First-principles data

According to diffusion Monte Carlo on cohesion (with LDA's fixed nodes, against r2SCAN+rVV10), (C6H16O3N2)Cl2·H2O (P1) has a DMC correction to E_coh of -0.01 eV atom⁻¹.
According to diffusion Monte Carlo on cohesion (with LDA's fixed nodes, against r2SCAN+rVV10), Sc₂(SeO₃)₃ (scandium selenite) (No. 176) has a DMC correction to E_coh of -0.16 eV atom⁻¹.
According to diffusion Monte Carlo on cohesion (with LDA's fixed nodes, against r2SCAN+rVV10), TeF₄ (tellurium tetrafluoride) (No. 19) has a DMC correction to E_coh of -0.27 eV atom⁻¹.
At the diffusion Monte Carlo on cohesion (with LDA's fixed nodes, against r2SCAN) level, AlBO₃ (aluminum orthoborate) (No. 15) shows a DMC correction to E_coh of 0.02 eV atom⁻¹.
According to diffusion Monte Carlo on cohesion (with LDA's fixed nodes, against r2SCAN), hexagonal antiperovskite Ba₃SbN has a DMC correction to E_coh of -0.17 eV atom⁻¹.
According to diffusion Monte Carlo on cohesion (with LDA's fixed nodes, against r2SCAN+rVV10), ZrLiON (No. 63) has a DMC correction to E_coh of -0.03 eV atom⁻¹.
According to diffusion Monte Carlo on cohesion (with LDA's fixed nodes, against r2SCAN), Si₃B₂N₆ (No. 167) has a DMC correction to E_coh of 0.00 eV atom⁻¹.
According to diffusion Monte Carlo on cohesion (with LDA's fixed nodes, against r2SCAN), MgBe8P6 (P2/c) has a DMC correction to E_coh of -0.30 eV atom⁻¹.